formula  method  remark  r(Mo···O) of the scissile bond in the transition structure [angstrom]  net Bader charge of the adsorbate at the transition state [e]  ZPE difference between transition state and initial state [eV]
dissociation of adsorbed MoO₂I into adsorbed MoOI and O on Mo(110)  rev-vdW-DF2  the saddle has no imaginary mode on a rigid slab; an earlier saddle may be higher  3.05  -2.09  -0.01